DFT results

compound, symmetry, system, method, remark, refractive index, birefringence δ, expt.
cubic WCoBa2O6, Fm-3m, using the r²SCAN-relaxed structure, PBEsol+U, "on the structure from r²SCAN, of the electrons alone, at long wavelengths", 2.29, 0.000, -
Ba3ZnSb2O9, P63/mmc, -, B3LYP, "of the electrons alone, at long wavelengths", 1.94, 0.0366, -
beta-gallium sesquioxide, C2/m, using the r²SCAN-relaxed structure, "r²SCAN with independent particles and HSE06's gap, at long wavelengths", -, 1.86, 0.0240, refractive index 1.93
zincochromite (zinc chromite), -, lattice parameters and atomic positions from r2SCAN+U, "r²SCAN+U with independent particles and r²SCAN+U's gap, at long wavelengths", -, 2.21, 0.00693, -